[SCAN] Zn₂PbS₃ in P3̄m1, No. 164 (remark: doubtful: the gap is so narrow that the bands may be inverted): effective mass of electrons = 0.21 mₑ
[MACE-MPA-0 (machine-learned potential)] MoCo₄Al₅ in P4/mmm, No. 123 (remark: without LO-TO splitting): highest Γ-point phonon frequency = 373 1/cm
[HSE06+D3] Kr in Fm3̄m, No. 225: volume per atom = 55.9 Å³/atom
[TASK] BaSrO₄ in C2/m, No. 12 (remark: doubtful): directional harmonic mean hole mass ⟨1/mh*⟩⁻¹ = 2.708 mₑ
[GAM] ZnPo in F-43m: Voigt–Reuss–Hill shear modulus = 14.64 GPa, polycrystalline Young's modulus (Hill) = 37.27 GPa, c11 = 40.67 GPa, c12 = 20.65 GPa, c44 = 18.90 GPa, Poisson's ratio from the Hill-averaged bulk and shear moduli = 0.273
[HSE06 hybrid DFT] Mg₂ZrSiO₆ in R3, No. 146: computed min. direct gap = 6.574 eV
[PBE0-1/3] NiB2O4 in C2/c, spins up-down-up-down: computed energy band gap = 7.58 eV
[DFT (PBEsol)] LaScAl₂O₆ in P4/mmm, No. 123, [100], [001] shear strain component = +0.75%: effective mass of electrons = 0.70 mₑ